DFT results

* Lu4SnN2S (space group P-6m2): r2SCAN formation energy -1.70 eV per atom
* VMo (space group P4/nmm), (4+4) SL: PBEsol formation energy -0.05 eV per atom
* Na2ZnSiTe4 (space group I-4): MS0 formation energy -0.53 eV per atom
* Al4As3Bi (space group P-43m): PBEsol+D3(BJ) formation energy -0.18 eV per atom
* Ca2FeN2 (space group C2/m): PBEsol (remark: not the ground state) formation energy -0.82 eV per atom
* NaZn2AlS4 (space group I-42m): optB88-vdW (remark: doubtful: it includes the strain energy of another functional's geometry) formation energy -1.15 eV per atom
* Pt3Sn2Pb (space group R32): r2SCAN+rVV10 formation energy -0.51 eV per atom
* LaRuCoB2 (space group I-4m2): PBEsol formation energy -0.48 eV per atom
* NbPd2Pt (space group P4/mmm): revTPSS formation energy -0.38 eV per atom
* ordered Mg0.5Cd0.5Pd (space group Fm-3m): r2SCAN+D3(BJ)-ATM formation energy -0.59 eV per atom
* GaAl4P4As (space group R3m): PET-OMat-S (machine-learned potential) formation energy -0.55 eV per atom
* MoIr2CuAl4 (space group P4mm): PET-OMat-S (machine-learned potential) formation energy -0.52 eV per atom
* Ca2HgZnSe4 (space group R3m): PBEsol formation energy -1.02 eV per atom
* TaNbIr4Al6 (space group I4/mmm): PET-OMat-S (machine-learned potential) formation energy -0.72 eV per atom
* TiNb3Ru (space group R3m): LDA formation energy -0.19 eV per atom
* Ta4WMoRu2 (space group Amm2): AM05 (remark: doubtful: it includes the strain energy of another functional's geometry) formation energy -0.30 eV per atom
* Cd2SnSiBi4 (space group I-4): MS0 (remark: doubtful: it includes the strain energy of another functional's geometry) formation energy 0.17 eV per atom
* ZnSiGeO5 (space group C2/c): PBEsol formation energy -2.01 eV per atom
* Zn4Sn3GeN8 (space group P1): HSE06 formation energy -0.04 eV per atom
* ordered AlSb0.25As0.75 (space group P21): r2SCAN+D3(BJ)-ATM formation energy -0.34 eV per atom
* HfV3Ru4 (space group P4/mmm): PBEsol formation energy -0.29 eV per atom
* Ta6PdSb (space group Pm-3): HSE06 (remark: doubtful: it includes the strain energy of another functional's geometry) formation energy -0.13 eV per atom
* Pb3Hg3S4Se2 (space group P3m1): vdW-DF3-opt2 formation energy -0.28 eV per atom
* TiPtSi (space group F-43m): PET-MAD-S 1.6 (machine-learned potential) formation energy -1.04 eV per atom
* Pt3Cu (space group I4/mmm): HSE06 (remark: doubtful: it includes the strain energy of another functional's geometry) formation energy -0.12 eV per atom
* LaInZnSn (space group Pmmm): PBEsol formation energy -0.46 eV per atom
* Au5Pt3 (space group P4/mmm): HSE06 formation energy 0.02 eV per atom
* Zr3O (space group R-3c): LDA formation energy -1.63 eV per atom
* ordered Mg0.4Cd0.6S (space group Cm): PBEsol formation energy -0.95 eV per atom
* SrRu2BGe2 (space group P4/mmm): PBEsol formation energy -0.46 eV per atom
* TiSe3 (titanium triselenide) (space group P21/m): r2SCAN-L (remark: doubtful: it includes the strain energy of another functional's geometry) formation energy -0.90 eV per atom
* Zn6SnO8 (space group Fm-3m): PBEsol formation energy -1.41 eV per atom